First-principles data

At the r²SCAN level, Sn₃Ge₂O₁₀ in P4₂/mnm shows a magnetization M of 0.00 μ_B/atom.
At the r²SCAN level, BaLaF5 in P4/mmm shows a ΔHf of -4.35 eV atom⁻¹.